crystal  system  theory  remark  lasting energy change (of the relaxed slab and whatever left it, at rest, over the untouched slab and the free projectile) [eV]
bare Ru(0001)  one impact of a neutral 75 eV Ar atom, incident along the normal, aimed at a point 0.1 Å from the middle of the widest gap between the top atoms, on a line that passes 1.46 Å from Ru at the top and 1.58 Å from Ru at the top, slab at 0 K  r²SCAN  not checked against measurements; a longer run might end differently; not converged with the k-mesh; one trajectory, not a mean  3.58